Calculated properties

compound & symmetry & case & functional & result \\
\hline
K5InSe4 & P21/m & - & r2SCAN+rVV10 & calculated energy band gap 2.05 eV \\
Ge5AsTe4 & I4/mmm & - & G₀W₀@r2SCAN & band narrowing at EF from r2SCAN to G0W0 -3 %; G0W0 occupied bandwidth (r2SCAN starting point) 9.42 eV; quasiparticle renormalization factor Z at EF from G₀W₀ on top of r²SCAN 0.75 \\
RbIn5Te8 & I-4m2 & - & r2SCAN+rVV10 & volume per atom 37.8 Å^3/atom \\
beta-HfB2O5 & - & - & HSE & calculated direct gap Eg^dir 6.44 eV; calculated E_gap with SO coupling 6.30 eV; density 6.87 g/cm³; formation energy with respect to competing phases -19 meV atom⁻¹ \\
Ti3B4N & R-3m & - & r2SCAN, quasi-harmonic to first order & average linear CTE at room temperature (r2SCAN) 6.0 ppm/°C; mean linear CTE (300–1000 K, r2SCAN) 7.9 ppm/°C; r2SCAN Grüneisen parameter γ at room temperature 1.53; r2SCAN thermal pressure coefficient at room temperature 4.58 MPa/K; axial thermal expansivity along a at room temperature from r²SCAN 5.4 ppm/°C; r2SCAN lattice thermal expansion coefficient (1/b)(db/dT) at room temperature 5.4 ppm/°C \\
Cs4MgZn5Te8 & I222 & gap: G0W0, wavelength: 248, period: 100, width: 30, height: 150 & Meep, on r2SCAN with the gap of G₀W₀@r2SCAN & wire-grid PER at 248 nm 39.6 dB; wire grid polarizer transmission (248 nm) 36 % \\
K2HgZn2SnTe6 & C2/c & - & HSE & calculated direct gap Eg^dir 1.12 eV \\
Ba5Nb2O9 & I4/mmm & - & HSE & calculated energy band gap 0.00 eV \\
Na2AgSb2 & C2/m & - & r2SCAN+rVV10 & bulk modulus 35 GPa \\
BaTiSi2O7 & P4bm & (100) surface plane & r²SCAN & ionization potential (IP) 6.27 eV \\
L10 PdZn & P4/mmm & (101) surface & r²SCAN & surface energy γ 1.34 J m-2 \\
CoNi3Be5 & P-31m & - & r²SCAN & formation energy from the elements -0.38 eV per atom \\
Cd3N2 & Ia-3 & no spin & HSE & volume per atom 15.9 Å^3/atom \\
Cd2Si2AsP3 & C2 & (11-1) surface plane & r²SCAN & surface energy γ 0.76 J m-2 \\
Co4Sb9As3 & R3 & - & r2SCAN+rVV10 & formation energy from the elements -0.16 eV per atom \\
SnGe2O6 & P42/mnm & - & DD-r2SCANH with spin-orbit coupling & difference between the lowest direct and fundamental band gaps (E_dir − Eg) in DD-r2SCANH 0.00 eV \\